Simulation summary

| Formula | Symmetry | Case | Theory | Calculated direct gap E$_{g}$,dir [eV] |
|---|---|---|---|---|
| Sc2GaN3 | P-3m1 | - | GGA-PBE | 2.034 |
| TiPI | P3m1 | sheet, 1 layer | HSE | 1.672 |